First-principles data

hexagonal Ba1 Mg3 O4 (P63/mmc, no. 194) by r2SCAN meta-GGA => net magnetic moment μ 0.00 μB per atom
cubic Ag1 La3 O5 (I4132, no. 214) by r2SCAN meta-GGA => net magnetic moment μ 0.00 μB per atom
triclinic Co1 Na1 O4 Ta1 (P1, no. 1) by r2SCAN+U => net magnetic moment μ 0.00 μB per atom
SiTeS4 (C2/m) by r2SCAN+rVV10 => net magnetic moment μ 0.00 μB per atom
trigonal Bi3 Ni3 Ti2 (P3m1, no. 156) by r2SCAN+rVV10 (remark: the magnetic order is undecided) => net magnetic moment μ 0.03 μB per atom
Y2SnSe4 (C2/m) by r2SCAN+rVV10 => net magnetic moment μ 0.00 μB per atom
hexagonal Fe6 In1 Sn1 (P-6m2, no. 187) by r2SCAN meta-GGA => net magnetic moment μ 1.96 μB per atom
MoCu3 (Pbcm) by r2SCAN meta-GGA => net magnetic moment μ 0.00 μB per atom
trigonal Cd1 Ru3 W3 (P-3m1, no. 164) by r2SCAN meta-GGA => net magnetic moment μ 0.00 μB per atom
orthorhombic Ga2 Ge1 Ni3 (Pmma, no. 51) by r2SCAN meta-GGA => net magnetic moment μ 0.00 μB per atom
monoclinic Fe1 Pd14 Th5 (C2/m, no. 12) by r2SCAN meta-GGA (remark: the magnetic order is undecided) => net magnetic moment μ 0.07 μB per atom
orthorhombic ordered Sn0.75Ge0.25 (Pmma, no. 51) by r2SCAN meta-GGA => net magnetic moment μ 0.00 μB per atom
monoclinic As1 Cs4 F15 Mn3 (P21/m, no. 11) by r2SCAN+U => net magnetic moment μ 0.00 μB per atom
tetragonal Ag1 Al1 O2 (I-4m2, no. 119) by r2SCAN meta-GGA => net magnetic moment μ 0.00 μB per atom
tetragonal Cr3 Ga1 Pt4 (P4/mmm, no. 123) by r2SCAN meta-GGA => net magnetic moment μ 0.45 μB per atom
hexagonal Co1 Fe3 O12 Sc3 Sn1 (P63mc, no. 186) by r2SCAN+U (remark: the magnetic order is undecided) => net magnetic moment μ 0.00 μB per atom